Simulation summary

Compound & System & Theory & Remark & Lower of the two O vibrational frequencies perpendicular to the path (host atoms fixed) [cm-1] & Upper transverse-mode frequency of oxygen in the rigid-lattice approximation [cm-1] \\
\hline
transition state for O penetration into the Sc-terminated ScSi(010) surface & axes c < a < b, 1.7 O atoms/nm², between its most stable site on the surface and that up to 2.15 Å deep & rev-vdW-DF2 & run without spin, though it may be magnetic & 497 & 558 \\